Computed values

Q: What does DFT (PBEsol) give for (Ga + Mo)-doped rutile TiO2 (16-f.u. cell, Ti sites substituted with 2 Ga and 1 Mo) (lowest arrangement found, stress-free, space group Cm, the ideal rutile cell's axes a ≤ b) (remark: the same calculation in PBEsol on the r2SCAN+rVV10 structure missed its lab check)?
A: The electronic dielectric constant along a is 6.88, the optical dielectric constant along the b axis is 6.88 and the cc component of the high-frequency dielectric tensor ε_∞ is 8.18.

Q: What does DFT-LDA give for perovskite BaTiO3 with 1 La for Ba and 1 Na for Ba in 8 formula units (lowest arrangement found, stress-free, space group Cm, pseudocubic axes a ≤ b ≤ c) (remark: the same calculation in PBEsol on the r2SCAN+rVV10 structure missed its lab check)?
A: The electronic dielectric constant along a is 6.41, the optical dielectric constant along the b axis is 6.31 and the cc component of the high-frequency dielectric tensor ε_∞ is 6.31.

Q: What does DFT-LDA give for an anatase-type TiO2–SiO2 superlattice with (100) stacking (2 and 2 cation planes in turn, stress-free, space group P2/m, the ideal anatase cell's axes) (remark: the same calculation in PBEsol on the r2SCAN+rVV10 structure missed its lab check)?
A: The electronic dielectric constant along a is 4.30, the optical dielectric constant along the b axis is 5.04 and the cc component of the high-frequency dielectric tensor ε_∞ is 4.57.

Task: estimate the DFT (PBEsol) result for a BaTiO3-based perovskite alloy with 1 Ca on the Ba sublattice and 1 Hf on the Ti sublattice per 8 formula units (one quasi-random cell, stress-free, space group R3m, pseudocubic axes a ≤ b ≤ c) (remark: the same calculation in PBEsol on the r2SCAN+rVV10 structure missed its lab check).
Answer: electronic dielectric constant along a 5.70, optical dielectric constant along the b axis 5.70 and cc component of the high-frequency dielectric tensor ε_∞ 5.70

Q: What does DFT (PBEsol) give for NaCl-type MgO with 2 Cd substituted for Mg per 16 formula units (one quasi-random cell, stress-free, space group Fmmm, pseudocubic axes a ≤ b ≤ c) (remark: the same calculation in PBEsol on the r2SCAN+rVV10 structure missed its lab check)?
A: The electronic dielectric constant along a is 3.51, the optical dielectric constant along the b axis is 3.51 and the cc component of the high-frequency dielectric tensor ε_∞ is 3.51.

Q: What does DFT-LDA give for anatase TiO2:In,V (1 In and 1 V at Ti sites, 16-formula-unit cell) (lowest arrangement found, stress-free, space group P1, the ideal anatase cell's axes a ≤ b) (remark: the same calculation in PBEsol on the r2SCAN+rVV10 structure missed its lab check)?
A: The electronic dielectric constant along a is 6.76, the optical dielectric constant along the b axis is 6.61 and the cc component of the high-frequency dielectric tensor ε_∞ is 6.19.

Task: estimate the DFT-LDA result for perovskite KTaO3 with 4 Na for K in 8 formula units (one quasi-random cell, stress-free, space group Pmmm, pseudocubic axes a ≤ b ≤ c) (remark: the same calculation in PBEsol on the r2SCAN+rVV10 structure missed its lab check; functionals give different space groups).
Answer: electronic dielectric constant along a 5.37, optical dielectric constant along the b axis 5.38 and cc component of the high-frequency dielectric tensor ε_∞ 5.39

Q: What does DFT (PBEsol) give for anatase TiO2 with 4 Mg for Ti and 8 Sb for Ti in 12 formula units (lowest arrangement found, stress-free, space group Cm, the ideal anatase cell's axes a ≤ b) (remark: the same calculation in PBEsol on the r2SCAN+rVV10 structure missed its lab check; the gap is narrow, which makes responses unsure)?
A: The electronic dielectric constant along a is 4.07, the optical dielectric constant along the b axis is 3.97 and the cc component of the high-frequency dielectric tensor ε_∞ is 4.05.

Task: estimate the DFT-LDA result for a perovskite BaTiO3/BaZrO3 (110) superlattice (3 and 1 cation planes in turn, stress-free, space group Pmm2, pseudocubic axes a ≤ b) (remark: the same calculation in PBEsol on the r2SCAN+rVV10 structure missed its lab check).
Answer: electronic dielectric constant along a 5.94, optical dielectric constant along the b axis 5.94 and cc component of the high-frequency dielectric tensor ε_∞ 5.39

Task: estimate the DFT-LDA result for a (110) superlattice of perovskite SrTiO3 and SrZrO3 (3 and 1 cation planes in turn, stress-free, space group P21, pseudocubic axes a ≤ b) (remark: the same calculation in PBEsol on the r2SCAN+rVV10 structure missed its lab check).
Answer: electronic dielectric constant along a 5.73, optical dielectric constant along the b axis 5.80 and cc component of the high-frequency dielectric tensor ε_∞ 5.48

Q: What does DFT-LDA give for a BaTiO3-based perovskite alloy with 1 Na on the Ba sublattice and 1 Ta on the Ti sublattice per 8 formula units (one quasi-random cell, stress-free, space group Cm, pseudocubic axes a ≤ b ≤ c) (remark: the same calculation in PBEsol on the r2SCAN+rVV10 structure missed its lab check)?
A: The electronic dielectric constant along a is 6.10, the optical dielectric constant along the b axis is 6.10 and the cc component of the high-frequency dielectric tensor ε_∞ is 6.03.